DFT results

We ran r2SCAN on a ruthenium-on-rhodium substitution (Ru_{Rh}) in Al4RhEuSi2 (space group P4/mmm) (1 in every 4 substituted) and found that its density of states within about 0.4 eV of the Fermi level is 0.454 states/eV per atom, its spin polarisation near the Fermi level is 48.51 %, its net spin moment of the cell is 27.54 μB and its largest spin moment on one atom is 6.821 μB.
We ran HSE06 on a neutral molybdenum monovacancy (V_{Mo}) (site 1 of 3) in Mo3Ta3C4 (space group P4mm) (supercell of 40 atoms) and found that its density of states within about 0.4 eV of the Fermi level is 0.368 states/eV per atom.
When cubic perovskite BaNbO3 (space group Pm-3m) is calculated with OFR2, the density of states within about 0.4 eV of the Fermi level is 0.257 states/eV per atom.
We ran r2SCAN on an antimony-on-silicon substitution (Sb_{Si}) in Mo3V3Si2 (space group R32) (1 in every 8 substituted) and found that its density of states within about 0.4 eV of the Fermi level is 0.465 states/eV per atom.
When ordered LaNi2Ge0.5Si1.5 (space group P-4m2) is calculated with r2SCAN, the density of states within about 0.4 eV of the Fermi level is 0.599 states/eV per atom.
When InZn4Ba2Ge3 (space group P-4m2) is calculated with HSE06, the density of states within about 0.4 eV of the Fermi level is 0.224 states/eV per atom.
We ran HSE06 on a neutral Ir vacancy in BaIr2BP (space group I4mm) (25-atom cell) and found that its density of states within about 0.4 eV of the Fermi level is 0.268 states/eV per atom.
We ran HSE06 on a hafnium-on-yttrium substitution (Hf_{Y}) in InPd4Sc2Y (space group R-3m) (1 in every 4 substituted) and found that its density of states within about 0.4 eV of the Fermi level is 0.451 states/eV per atom.
We ran rMS-RPBEl on Pt2Mo (space group C2/m) and found that its density of states within about 0.4 eV of the Fermi level is 0.579 states/eV per atom.
When MoNb2Si (space group P42/mmc) is calculated with PBEsol, the density of states within about 0.4 eV of the Fermi level is 0.661 states/eV per atom, the shear modulus (Hill average) is 119.0 GPa, the Young's modulus (Hill average) is 302.5 GPa, the elastic constant C11 is 398.6 GPa, the elastic constant C12 is 133.4 GPa and the elastic constant C13 is 122.3 GPa.
When a lead-on-aluminum substitution (Pb_{Al}) in Al2NbTi5C4 (space group P-3m1) (with 25% lead) is calculated with HSE06, the density of states within about 0.4 eV of the Fermi level is 0.256 states/eV per atom.
We ran PBEsol on Nb12Ti2Ta (space group I4/m) and found that its density of states within about 0.4 eV of the Fermi level is 1.429 states/eV per atom, its shear modulus (Hill average) is 33.94 GPa, its Young's modulus (Hill average) is 95.59 GPa, its elastic constant C11 is 229.6 GPa, its elastic constant C12 is 157.8 GPa and its elastic constant C13 is 134.0 GPa.
We ran HSE06 on a barium-on-strontium substitution (Ba_{Sr}) in NbVSr2O6 (space group C2/m) (1 in every 6 substituted) and found that its density of states within about 0.4 eV of the Fermi level is 0.004 states/eV per atom, its net spin moment of the cell is 6 μB and its largest spin moment on one atom is 1.514 μB.
We ran LDA+SOC on a manganese-on-nickel substitution (Mn_{Ni}) in GaNi4Sc (space group F-43m) (1 in every 16 substituted) and found that its density of states within about 0.4 eV of the Fermi level is 0.771 states/eV per atom, its net spin moment of the cell is 3.032 μB, its largest spin moment on one atom is 2.430 μB and its largest orbital moment on one atom, in size is 0.021 μB.
When a titanium-on-scandium substitution (Ti_{Sc}) in Cu5Sc (space group F-43m) (1 in every 4 substituted) is calculated with HSE06, the density of states within about 0.4 eV of the Fermi level is 0.412 states/eV per atom.
When Sn5Pd2Mg4 (space group P2/m) is calculated with PBEsol, the density of states within about 0.4 eV of the Fermi level is 0.407 states/eV per atom.
We ran AM05 on Cr3Si-type PtNb3 (remark: doubtful) and found that its density of states within about 0.4 eV of the Fermi level is 1.108 states/eV per atom.
When Al3Ag2Ca2 (space group C2/m) is calculated with MS1, the density of states within about 0.4 eV of the Fermi level is 0.461 states/eV per atom.
We ran LDA on InNi8Ca3 (space group R3m) and found that its density of states within about 0.4 eV of the Fermi level is 0.892 states/eV per atom.
We ran rVV10 on a sulfur-on-selenium substitution (S_{Se}) (site 1 of 4) in ordered PtSe1.6Te0.4 (space group P-1) (1 in every 16 substituted) and found that its density of states within about 0.4 eV of the Fermi level is 0.336 states/eV per atom.
We ran BEEF-vdW on YMn2PN (space group Cmcm) and found that its density of states within about 0.4 eV of the Fermi level is 0.763 states/eV per atom, its spin polarisation near the Fermi level is -17.50 % and its largest spin moment on one atom is 0.663 μB.
We ran AM05 on neutral nickel on the rhodium site (Ni_{Rh}) (site 2 of 3) in Al6NiRh3 (space group P3m1) (supercell of 30 atoms) and found that its density of states within about 0.4 eV of the Fermi level is 0.457 states/eV per atom.
When an oxygen-on-nitrogen substitution (O_{N}) in TiZr3N (space group R-3m) (1 in every 7 substituted) is calculated with LDA, the density of states within about 0.4 eV of the Fermi level is 0.938 states/eV per atom.
When Al substituting for Ga in NbZn2Ga (space group P4/mmm) (1 in 8) is calculated with MS0, the density of states within about 0.4 eV of the Fermi level is 0.218 states/eV per atom.